First-principles data

We ran r2SCAN+SOC on Ga2Li2Te3Se [C2] and found that its valence split off energy is 0.76 eV, its valence spin splitting is 6 meV, its valence spin splitting coefficient α is 0.19 eV Å, its conduction spin splitting is 31 meV and its conduction spin splitting coefficient α is 0.52 eV Å.
We ran r2SCAN+rVV10 on anorpiment (As2S3) and found that its hole mass (at 24° from the normal to the ab plane) is 0.78 m_e, its hole mass (at 13° from the normal to the ac plane) is 1.5 m_e and its hole mass (at 16° from a) is 3.1 m_e.
When Tl2Sn(BO3)2 [R-3m] is calculated with r2SCAN+rVV10, the distance to the next valence band is 0.33 eV.
When PdTa2Se4S2 [C2/m] is calculated with r2SCAN+rVV10, the permittivity at 633 nm (ε1) is 13 and the permittivity at 633 nm (ε2) is 6.7.
We ran r2SCAN+rVV10 on SrLa2GeN [P4/mmm] and found that its mean interband ε2 from 800 to 2500 nm is 11.
When intermetallic LaTaCo [P4/nmm] is calculated with r²SCAN, the permittivity at 633 nm (ε1) is 6.5 and the permittivity at 633 nm (ε2) is 22.
When CdSbO2I [P21/m] is calculated with r²SCAN, the electrons per atom (filled shells, Cd 4d) is 10, the band centre from the valence band top (filled shells, Cd 4d) is -8.16 eV, the electrons per atom (filled shells, Sb 5s) is 1.6, the band centre from the valence band top (filled shells, Sb 5s) is -6.83 eV, the electrons per atom (filled shells, Sb 5p) is 1.6 and the band centre from the valence band top (filled shells, Sb 5p) is -4.18 eV.
When W2AlSi (tungsten aluminum silicide) [P4mm] is calculated with r²SCAN, the interband ε2 (3 eV) is 22 and the interband ε2 (5 eV) is 20.